Simulation summary

With r2SCAN with HSE06 band edges, we obtain for Bi vacancy in Bi2MgO4 in C2/m a number of unpaired electrons in the +3 charge state of 0.00, a number of unpaired electrons in the +2 charge state of 1, a number of unpaired electrons in the +1 charge state of 0.00, a number of unpaired electrons in the 0 charge state of 1, a number of unpaired electrons in the -1 charge state of 0.00 and a number of unpaired electrons in the -2 charge state of 1.
With hybrid DFT (HSE06), we obtain for the ZrY₆O₁₂ (213̄1) surface in R3̄, #148 (terminated by O (out of 3 O) over 3 O and O, from the bulk band edges) a valence band maximum below the vacuum level of 7.00 eV.
With DFT (r2SCAN), we obtain for the random-alloy phase of Ir₀.₀₆₇Ga₀.₉₃₃As in F4̄3m, #216 an average Ga–As bond length of 2.46 Å and an average Ir–As bond length of 2.38 Å.
Calculations on the (001) surface of La2Pt3Al4Si2 in Cmmm (ending in Pt2Al2Si2 over La2PtAl2 and, on the other side, ending in La2PtAl2 over Pt2Al2Si2) with DFT (r2SCAN) yield a γ_avg of 1.52 J/m^2 and a directionally averaged mean tensile surface stress f of 0.9 N/m.
Calculations on Y on Al's site in alpha-Al2O3 in R-3c with r2SCAN with HSE06 band edges yield a number of unpaired electrons in the +1 charge state of 1 and a number of unpaired electrons in the 0 charge state of 0.00.
Calculations on the CdKCl₃ (100) surface in Pnma, #62 (terminated by Cl over K) with r2SCAN+rVV10 yield a γ_surf of 0.34 J/m^2.
Calculations on fluorite-type GdH₂ with DFT (r2SCAN) yield a formation energy per atom of -0.74 eV/atom. Experimentally, it has a formation enthalpy of -196.2 kJ/mol (single crystal, 298 K).
Calculations on Al on Zr's site next to interstitial F in monoclinic ZrO2 in P21/c with hybrid DFT (HSE06) (remark: Al_Zr–F_i(0) can rearrange into a lower defect; Al_Zr–F_i can rearrange into a lower defect) yield a metastable acceptor level (0/-) above Ev of 2.33 eV and a metastable acceptor level (0/-) below Ec of 2.88 eV.
Calculations on a N interstitial (Nᵢ) in Sr₅Ge₂N₆ in C2/c, #15 (assuming phase equilibrium with the bulk decomposition products) with r2SCAN with HSE06 band edges (remark: further charges may be stable) yield a formation energy ΔEf with the Fermi level at the center of the bandgap of 2.05 eV.
Calculations on Sn vacancy diffusion in SnGe₃O₈ in Immm, #71 (ion charge: 4, path: the easiest) with HSE06 on a learned potential's paths yield a migration barrier via the ion's own sites only of 5.47 eV.
With DFT (r2SCAN), we obtain for the Zn₄CdS₅ (101̄0) surface in P3m1, #156 (terminated by Cd₂Zn₃S₅ over Zn₅S₅, from the bulk band edges) an EA of 3.87 eV.
With r2SCAN with HSE06 band edges, we obtain for Mg replacing Cu (Mg(Cu)) in AlInCu₂Se₄ in I4̄2m, #121 (at the chemical potential limit most favorable to the defect) a charge-state +1 formation energy (EF at the VB maximum) of -0.33 eV and a charge-state 0 formation energy (EF at the VB maximum) of 0.84 eV.
Calculations on a pair made of substitutional B and a Si interstitial (B(Si)–Siᵢ) in Si with hybrid DFT (HSE06) (remark: shallow levels aren't counted) yield a maximum stable defect charge q of 1 e and a most negative thermodynamically stable charge state of -1 e.
Calculations on the IrSn₃S₈ (101̄7) surface in R3̄m, #166 (terminated by S (out of 3 S) over 2 S (out of 3 S), 2 Sn, S (out of 3 S) and S) with r2SCAN+rVV10 yield an electron work function of 5.35 eV.
Calculations on Zr₃InN₂ in P6₃/mmc, #194 with DFT (r2SCAN) yield a formation energy per atom of -1.44 eV/atom.
With DFT (r2SCAN), we obtain for the LiNbO3-type SnZnO₃ (112̄0) surface in R3c, #161 (terminated by O over O and O) an outward displacement of the outermost O atoms relative to the slab centre of 0.06 Å.
With DFT (r2SCAN), we obtain for the Sr₃BO₃As (101̄1) surface in P6₃/mmc, #194 (terminated by half a layer of As over Sr) a γ_surf of 1.07 J/m^2.
Calculations on the Mn₂ErO₅ (010) surface in Pbam, #55 (terminated by Er over 2 O, from the bulk band edges) with r2SCAN+U (remark: 4f levels left out) yield a valence band maximum below the vacuum level of 4.65 eV.
With r2SCAN+rVV10 with HSE06 band edges, we obtain for Mg replacing Ga (Mg(Ga)) in luzonite-type GaIn₃As₄ in P4̄3m, #215 (at the chemical potential limit most favorable to the defect) a charge-state 0 formation energy (EF at the VB maximum) of 0.66 eV and a charge-state -1 formation energy (EF at the VB maximum) of 0.69 eV.
Calculations on the Hf₃Y₄O₁₂ (011̄) surface in P1̄, #2 (terminated by O over O, O, O and O) with DFT (r2SCAN) yield an outward displacement of the outermost O atoms relative to the slab centre of -0.13 Å.
Calculations on the Co₂Sc₃Si₄ (010) surface in C2/m, #12 (terminated by Co2Sc3Si4 over Co2Sc3Si4) with DFT (r2SCAN) yield an outward displacement of the outermost Co atoms relative to the slab centre of -0.13 Å and an outward displacement of the outermost Si atoms relative to the slab centre of 0.08 Å.
Calculations on a self-trapped electron polaron in MgCa₂Li₄Si₂N₆ in C2/m, #12 with DFT (r2SCAN) (remark: no self-trapped carrier was found) yield a trapping energy of 0.00 eV.
With DFT (r2SCAN), we obtain for the Co₂MgS₄ (110) surface in Fd3̄m, #227 (terminated by MgCoS₂ over S and, on the other side, terminated by S over Co) a γ_avg of 1.08 J/m^2 and a directionally averaged mean tensile surface stress f of -0.1 N/m.
Calculations on β-Al₂Ca₃N₄ with DFT (r2SCAN) yield a formation energy per atom of -1.33 eV/atom.